DFT results

With r2SCAN, we obtain for SrGeTe2 [R-3m] a formation energy of -0.92 eV/atom. With r2SCAN, we obtain for Y3Se2SF3 [R32] a formation energy of -3.24 eV/atom. With r2SCAN, we obtain for Cd2SnS2Te [P3m1] a formation energy of -0.50 eV/atom. Calculations on MoAg8 [I4/mmm] with optB88-vdW (remark: doubtful: it includes the strain energy of another functional's geometry) yield a formation energy of 0.31 eV/atom. Calculations on AgCuGa2S2Te2 [C2] with PET-OMAD-S+D3(BJ) (machine-learned potential) yield a formation energy of -0.33 eV/atom. Calculations on W2CGe [R3m] with r2SCAN yield a formation energy of 0.23 eV/atom. With LDA, we obtain for Ga5P3As2 [Imm2] a formation energy of -0.35 eV/atom. Calculations on LaPdMnGe2 [I-4m2] with SevenNet-0 (machine-learned potential) yield a formation energy of -0.67 eV/atom. Calculations on AgInS2O8 [C2/m] with PBEsol yield a formation energy of -1.33 eV/atom. With SevenNet-l3i5 (machine-learned potential), we obtain for SrLaPt2Sb2 [P-3m1] a formation energy of -1.08 eV/atom. With PBEsol, we obtain for orthorhombic bismuth orthovanadate a formation energy of -2.01 eV/atom. With r2SCAN, we obtain for Cd2HgSe2S [Cm] a formation energy of -0.60 eV/atom. Calculations on Hf2WIn [P4/mmm] with PBEsol yield a formation energy of -0.15 eV/atom. Calculations on Zr6Ti4AgAu [I4/mmm] with HSE06 yield a formation energy of -0.06 eV/atom. Calculations on AgSb3S6 [C2/m] with r2SCAN yield a formation energy of -0.22 eV/atom. With r2SCAN, we obtain for LaRhNiP2 [I-4m2] a formation energy of -1.07 eV/atom.